Computed values

compound & case & functional & remark & nearest surface Rh distance from adsorbate N [Å] \\
\hline
atomic N adsorbed on Rh(111) precovered with 6.0 NH per nm² & 1.01 nm² cell & rev-vdW-DF2 & the layer rearranges into a higher form than its reference, and a lower one may exist & 1.88 \\